DFT results

formula	system	theory	remark	thermochemical threshold at 0 K [eV]
gas-phase dissociative electron attachment e⁻ + Ir(CO)(CNMe) → Ir(CO) + CNMe⁻ (as loosely held pieces)	CNMe: methyl isocyanide	r²SCAN-D4//ωB97X-D3(BJ)	not checked against measurements	2.61
CoF⁻ formation through loss of neutral NH₂ in DEA to gaseous CoF(NH₂)	-	r²SCAN-D4//ωB97X-D3(BJ)	not checked against measurements; an electronic state is unsure	2.05
gas-phase DEA channel Rh(OAc)₃ + e⁻ → Rh(OAc)₂ + OAc⁻	-	B2GP-PLYP-D3(BJ)//ωB97X-D3(BJ)	not checked against measurements	-0.13
the gas-phase ion-pair formation e⁻ + Si(OH)3(OEt) → Si(OH)3⁻ + OEt⁺ (rearranged) + e⁻	-	B2GP-PLYP-D3(BJ)//ωB97X-D3(BJ)	not checked against measurements	10.33
gas-phase dissociative ionization e⁻ + ZrCl3(NMe2) → ZrCl3⁺ + NMe2 + 2 e⁻	-	B2GP-PLYP-D3(BJ)//ωB97X-D3(BJ)	not checked against measurements	11.83
gas-phase ion-pair formation e⁻ + TiCp(NH2)2 → Ti(NH2)2⁺ + Cp⁻ + e⁻	-	B2GP-PLYP-D3(BJ)//ωB97X-D3(BJ)	not checked against measurements	8.85
electron-induced heterolytic cleavage of gas-phase BiI into the Bi cation and the I anion	-	r²SCAN-D4//ωB97X-D3(BJ)	not checked against measurements; an atom's spin-orbit lowering may be too small	6.67
the gas-phase ion-pair formation e⁻ + MoO2Cl(OH) → MoOCl(OH)⁺ + O⁻ + e⁻	-	B2GP-PLYP-D3(BJ)//ωB97X-D3(BJ)	not checked against measurements	13.65
gas-phase reaction e + HNC → CN + H⁺ + 2e	parent molecule: hydrogen isocyanide	CCSD(T)//ωB97X-D3(BJ)	-	18.36
reaction GaH₃(OH₂)(g) + e⁻ → GaH₂(OH₂)⁻(g, weakly bound fragment complex) + H(g)	-	B2GP-PLYP-D3(BJ)//ωB97X-D3(BJ)	not checked against measurements	2.23
gas-phase reaction e + Co(O)H₂ → Co(O)H + H⁺ + 2e	-	ωB97M-V//ωB97X-D3(BJ)	not checked against measurements; unsure, as CCSD(T) disagrees; the double hybrid and the other functionals disagree; a species has a lower, rearranged form; the neutral has a lower form	14.83
gas-phase electron-impact dissociative ionization e + RhOF → RhO⁺ + F + 2e	-	r²SCAN-D4//ωB97X-D3(BJ)	not checked against measurements	12.99